Relaxed structures from a DFT study of an uncharged 180° domain wall in a CuInP2S6-type monolayer of CuSbP2Se6; started between two rows of mobile ions, two walls per 4 cells

They can include metastable forms, forms that only their symmetry keeps from distorting, and reference structures, such as a clean host or a free molecule. Many lattices were held, and may come from another functional.

A free-standing sheet (4 Cu, 8 P, 4 Sb and 24 Se atoms), relaxed in r2SCAN+rVV10:
40
Lattice="5.6438 -3.2585 0 22.5753 13.0339 0 0 0 18" pbc="T T F"
Se 26.444 8.82 6.918
Se 24.433 11.882 6.943
Se 5.832 -1.158 7.016
Se 22.748 8.612 6.978
Se 15.204 8.672 6.999
Se 18.786 8.66 7
Se 9.463 -1.035 7.382
Se 11.11 2.075 7.446
Se 16.529 5.34 7.444
Se 7.519 2.3 7.513
Se 13.133 5.75 7.512
Cu 20.78 9.797 7.491
Se 9.508 5.225 7.585
Cu 3.836 -0.106 7.686
P 0.091 -0.023 7.66
P 16.942 9.756 7.661
P 5.668 3.265 8.092
P 16.826 3.284 8.083
Sb 18.807 6.46 8.824
Sb 13.123 3.301 9.018
Sb 24.516 9.756 8.982
Sb 7.478 -0.033 9.176
P 22.569 6.541 9.907
P 22.65 12.955 9.917
P 11.266 0 10.339
P 16.866 3.326 10.34
Cu 14.922 6.528 10.314
Se 22.346 10.847 10.415
Se 4.057 -2.044 10.488
Cu 9.383 3.344 10.509
Se 20.807 7.662 10.487
Se 2.004 0.692 10.556
Se 16.947 7.678 10.618
Se 18.817 10.659 10.554
Se 9.394 1.048 11
Se 5.552 1.211 11.001
Se 13.016 1.197 11.022
Se 18.656 4.472 10.984
Se 15.005 4.292 11.057
Se 11.347 4.502 11.082

A free-standing sheet (4 Cu, 8 P, 4 Sb and 24 Se atoms), relaxed in r2SCAN+rVV10:
40
Lattice="5.6438 -3.2585 0 22.5753 13.0339 0 0 0 18" pbc="T T F"
Se 5.435 -1.171 7.222
Se 1.912 -0.863 7.222
Se 3.94 2.034 7.222
Se 11.079 2.087 7.222
Se 7.556 2.395 7.222
Se 9.584 5.293 7.222
Se 16.723 5.346 7.222
Se 13.2 5.654 7.222
Se 15.228 8.551 7.222
Se 22.367 8.604 7.222
Se 18.843 8.912 7.222
Se 20.872 11.81 7.222
P 0 0 7.82
P 5.644 3.258 7.82
P 11.288 6.517 7.82
P 16.932 9.775 7.82
Sb 7.525 0 8.728
Sb 13.169 3.258 8.728
Sb 18.813 6.517 8.728
Sb 24.457 9.775 8.728
P 0 0 10.075
P 5.644 3.258 10.075
P 11.288 6.517 10.075
P 16.932 9.775 10.075
Cu 3.763 0 10.272
Cu 9.406 3.258 10.272
Cu 15.05 6.517 10.272
Cu 20.694 9.775 10.272
Se 7.415 -2.126 10.778
Se 9.422 0.967 10.778
Se 13.058 1.132 10.778
Se 5.739 1.159 10.778
Se 15.066 4.226 10.778
Se 11.383 4.417 10.778
Se 18.702 4.391 10.778
Se 20.709 7.484 10.778
Se 24.346 7.649 10.778
Se 17.027 7.676 10.778
Se 26.353 10.743 10.778
Se 22.671 10.934 10.778

A free-standing sheet (4 Cu, 8 P, 4 Sb and 24 Se atoms), relaxed in PBEsol:
40
Lattice="5.5854 -3.2247 0 22.3417 12.899 0 0 0 18" pbc="T T F"
Se 20.587 5.543 6.705
Se 5.854 -1.2 6.946
Se 18.613 8.487 6.853
Se 22.627 8.612 6.885
Se 26.14 8.709 7.024
Se 24.281 11.721 7.087
Se 16.438 5.269 7.249
Cu 20.579 9.625 7.445
P 16.792 9.685 7.486
Se 10.782 1.986 7.594
Se 9.538 5.094 7.561
P 0.143 -0.029 7.712
Se 3.84 1.895 7.724
Se 13.276 5.793 7.658
Se 7.586 2.393 7.778
P 16.751 3.254 8.034
Cu 4.026 -0.433 8.268
P 5.591 3.171 8.271
Sb 18.602 6.397 8.723
Sb 12.977 3.223 9.005
Sb 24.23 9.626 8.995
Sb 7.41 -0.04 9.277
P 22.292 6.427 9.728
Cu 14.368 6.494 9.732
P 0.028 0.01 9.966
Se 20.621 7.766 10.221
Se 3.964 -1.729 10.342
P 16.659 3.334 10.288
Se 16.477 7.498 10.276
Se 18.67 10.331 10.406
Se 21.984 10.808 10.44
P 11.163 0.036 10.513
Cu 9.217 3.286 10.555
Se 1.929 0.747 10.751
Se 14.766 4.315 10.913
Se 11.228 4.419 10.976
Se 9.214 1.014 11.147
Se 12.901 1.329 11.115
Se 18.376 4.469 11.054
Se 5.678 1.252 11.295

A free-standing sheet (4 Cu, 8 P, 4 Sb and 24 Se atoms), relaxed in PBEsol:
40
Lattice="5.5854 -3.2247 0 22.3417 12.899 0 0 0 18" pbc="T T F"
Se 5.255 -1.118 7.256
Se 1.989 -0.767 7.256
Se 3.927 1.885 7.256
Se 10.84 2.106 7.256
Se 7.575 2.458 7.256
Se 9.512 5.11 7.256
Se 16.426 5.331 7.256
Se 13.16 5.683 7.256
Se 15.097 8.335 7.256
Se 22.011 8.556 7.256
Se 18.746 8.907 7.256
Se 20.683 11.56 7.256
P 0 0 7.777
P 5.585 3.225 7.777
P 11.171 6.449 7.777
P 16.756 9.674 7.777
Sb 7.447 0 8.689
Sb 13.033 3.225 8.689
Sb 18.618 6.449 8.689
Sb 24.203 9.674 8.689
P 0 0 10.028
P 5.585 3.225 10.028
P 11.171 6.449 10.028
P 16.756 9.674 10.028
Cu 3.724 0 10.212
Cu 9.309 3.225 10.212
Cu 14.894 6.449 10.212
Cu 20.48 9.674 10.212
Se 7.347 -2.056 10.744
Se 9.278 0.942 10.744
Se 5.716 1.115 10.744
Se 12.933 1.168 10.744
Se 14.864 4.166 10.744
Se 11.302 4.34 10.744
Se 18.518 4.393 10.744
Se 20.449 7.391 10.744
Se 16.887 7.564 10.744
Se 24.103 7.618 10.744
Se 26.034 10.616 10.744
Se 22.473 10.789 10.744

A free-standing sheet (4 Cu, 8 P, 4 Sb and 24 Se atoms), relaxed in LDA:
40
Lattice="5.5325 -3.1942 0 22.1302 12.7769 0 0 0 18" pbc="T T F"
Se 25.956 8.717 6.564
Se 24.086 11.581 6.747
Se 5.904 -1.074 6.765
Se 22.192 8.433 6.832
Se 14.913 8.394 7.015
Se 18.585 8.606 7.172
P 0.182 0.011 7.334
Se 10.966 1.976 7.438
Se 3.805 1.963 7.504
Se 7.522 2.206 7.575
Se 16.048 5.105 7.572
P 16.606 9.551 7.646
Cu 20.497 9.893 7.795
Cu 3.938 -0.38 7.898
Se 13.101 5.74 8.018
P 5.61 3.129 8.121
Se 9.368 4.832 8.109
P 16.513 3.166 8.43
Sb 24.021 9.496 8.651
Sb 18.388 6.349 8.849
Sb 7.369 -0.067 9.151
Sb 12.81 3.191 9.35
P 22.148 12.689 9.57
P 22.035 6.423 9.879
Se 21.63 10.528 9.891
Se 3.953 -1.755 9.983
Cu 14.299 6.416 10.102
Cu 9.387 3.532 10.204
P 11.034 -0.009 10.354
Se 1.93 0.479 10.428
Se 20.28 7.617 10.425
Se 16.394 7.471 10.495
Se 18.359 10.484 10.561
P 16.516 3.358 10.667
Se 9.226 1.233 10.828
Se 5.345 1.141 10.984
Se 12.805 1.074 11.167
Se 18.247 4.577 11.236
Se 14.583 4.29 11.254
Se 11.169 4.478 11.437

A free-standing sheet (4 Cu, 8 P, 4 Sb and 24 Se atoms), relaxed in LDA:
40
Lattice="5.5325 -3.1942 0 22.1302 12.7769 0 0 0 18" pbc="T T F"
Se 5.168 -1.094 7.274
Se 2.001 -0.734 7.274
Se 3.896 1.828 7.274
Se 10.7 2.1 7.274
Se 7.534 2.46 7.274
Se 9.429 5.022 7.274
Se 16.233 5.294 7.274
Se 13.066 5.654 7.274
Se 14.961 8.217 7.274
Se 21.765 8.489 7.274
Se 18.599 8.848 7.274
Se 20.494 11.411 7.274
P 0 0 7.773
P 5.533 3.194 7.773
P 11.065 6.388 7.773
P 16.598 9.583 7.773
Sb 7.377 0 8.671
Sb 12.909 3.194 8.671
Sb 18.442 6.388 8.671
Sb 23.974 9.583 8.671
P 0 0 10.014
P 5.533 3.194 10.014
P 11.065 6.388 10.014
P 16.598 9.583 10.014
Cu 3.688 0 10.214
Cu 9.221 3.194 10.214
Cu 14.753 6.388 10.214
Cu 20.286 9.583 10.214
Se 7.284 -2.023 10.726
Se 9.175 0.931 10.726
Se 5.671 1.092 10.726
Se 12.817 1.171 10.726
Se 14.708 4.125 10.726
Se 11.204 4.286 10.726
Se 18.349 4.365 10.726
Se 20.24 7.32 10.726
Se 16.736 7.48 10.726
Se 23.882 7.559 10.726
Se 25.773 10.514 10.726
Se 22.269 10.675 10.726
